Task: estimate the a mean-field microkinetic model on RPBE//rev-vdW-DF2 (worse than guessing on published processes) result for Mo deposition on an Mo(321) substrate by thermal ALD with sequential exposures to Mo(CO)6 and then O3 (doses: 10 Pa for 2 s then 100 Pa for 10 s, with 5 s purges) (remark: this model missed its lab check; every site acts as a step edge in the model; the model has no sink for the precursor's carbon, so any that stays limits growth; saturation is unsure, as dense layers rebuild the surface; unlimited, CVD-like growth from an endless supply of gas, with solid Mo4O11 favoured).
Answer: net GPC (Mo, 100 °C) 350 atoms/nm² and net GPC (Mo, 200 °C) 140000 atoms/nm²

Q: What does LAK on r²SCAN geometries give for an O atom (bonded to 2 Ga and 1 Zn; 3.43 Å from the defect) at an O vacancy holding one H (charge +1; as H on metal; the missing O was bonded to 2 In and 1 Ga; nearest metals In at 2.0 Å, In at 2.2 Å, Ga at 2.9 Å, Ga at 3.1 Å and Zn at 3.2 Å) in InGaZnO4 (amorphous, low density, 5.53 g/cm³) (remark: such values missed their lab check; a learned potential made the glass)?
A: The C_Q (e²qQ/h) of ¹⁷O is -4.74 MHz.